Calculated properties

compound, space group, system, functional, remark, result
orthorhombic C4 Nb1 Ti3, #47, -, PBEsol, -, density of electronic states g(E) within roughly 0.4 eV on either side of the Fermi level 0.246 states/eV per atom
TaGe2, P3212, "neutral C interstitial, 27-atom cell", PBEsol, -, density of electronic states g(E) within roughly 0.4 eV on either side of the Fermi level 0.321 states/eV per atom
cubic Li15 Si4, #220, "neutral Si self-interstitial (Si_i), 38-atom cell", PBE, -, density of electronic states g(E) within roughly 0.4 eV on either side of the Fermi level 0.161 states/eV per atom
orthorhombic ordered Ta0.5Nb0.5P, #25, -, PBE, "doubtful: the average over energy may be far from the value at the Fermi level itself, and can even change the other way", density of electronic states g(E) within roughly 0.4 eV on either side of the Fermi level 0.239 states/eV per atom
monoclinic Hf1 S2 Se2 Sn1, #10, under +0.5% of biaxial strain in the (100) plane, LDA, -, density of electronic states g(E) within roughly 0.4 eV on either side of the Fermi level 0.185 states/eV per atom
HfTaTe4, P-3m1, "Ti substituting for Hf, 1 in 4", r2SCAN+D3(BJ), -, density of electronic states g(E) within roughly 0.4 eV on either side of the Fermi level 0.439 states/eV per atom
monoclinic ordered FeTe1.5S0.5, #6, -, PBEsol, -, density of electronic states g(E) within roughly 0.4 eV on either side of the Fermi level 0.359 states/eV per atom; enthalpy of mixing ΔH_mix from the Pnnm end members FeTe2 and FeS2 97.50 meV atom⁻¹
hexagonal ordered Zr0.5Ti0.5As, #187, "P atom occupying an As lattice site (P_As) (next to 6 Zr), 1 in 16", PBEsol, -, density of electronic states g(E) within roughly 0.4 eV on either side of the Fermi level 0.426 states/eV per atom